Computed values

Q: What does HSE06 hybrid DFT give for Al4Sb3As (Amm2, #38) (+1.6% biaxial strain parallel to (001))?
A: The calculated smallest direct gap is 0.844 eV.

Task: estimate the HSE06@PBE result for In2Ga2AlAs5 (Cm, #8) (uniaxial strain ∥ [001]: +0.5%).
Answer: calculated smallest direct gap 0.865 eV

Q: What does r2SCAN+D3(BJ) give for SiC (Cm, #8)?
A: The calculated smallest direct gap is 2.931 eV.
In the lab, SiC (cubic, F-43m) shows a smallest direct gap of 6.0 eV (300 K).

Q: What does DFT-LDA give for PbSnI4 (C2/m, #12)?
A: The calculated smallest direct gap is 1.801 eV.

Q: What does GW (G0W0@PBE) give for AsGa3N4 (P3m1, #156)?
A: The calculated smallest direct gap is 0.885 eV.

Q: What does GW (G0W0@PBE) give for Na2SnPbI6 (P4/mmm, #123)?
A: The calculated smallest direct gap is 0.985 eV.

Q: What does HSE06@PBE give for a two-dimensional structure of W2Se3S (biaxially strained in plane by +2.4%)?
A: The calculated smallest direct gap is 1.856 eV.

Task: estimate the PBE0@PBE result for InAlN2 (P3m1, #156) (uniaxial strain ∥ [0001]: -1.5%).
Answer: calculated smallest direct gap 2.500 eV
When Al0.5In0.5N (alloy, wurtzite, P63mc) is measured, the optical gap is 2.56 eV (film, sputtered on sapphire, degenerate n-type 10^20-10^21 cm-3, Burstein-Moss shifted).